Computed values

rocksalt-structured Zn0.67Mg0.33O with substitutional La (4.17% of cation sites) and charge-compensating cation vacancies (2.08% of cation sites), stress-free, one quasi-random Zn29Mg16La2O48 cell; PBEsol (remark: not checked against measurements); unit-cell parameter a 4.302 angstrom
perovskite-phase BaZrO3 with Zn occupying 1 of the Zr sites and La occupying 2 of the Ba sites in 8 formula units, lowest arrangement found, stress-free, space group P1, pseudocubic axes a ≤ b ≤ c; r2SCAN+rVV10 (remark: not checked against measurements); cell parameter a 4.145 angstrom; b-axis length 4.156 angstrom; c-axis lattice constant 4.162 angstrom; formula unit volume Vfu 71.70 Å³; ⟨B–X–B⟩ angle (B = octahedral cation, X = bridging anion) 163.4 °; maximum absolute deviation of the lattice angles α, β, γ from 90° 0.1 °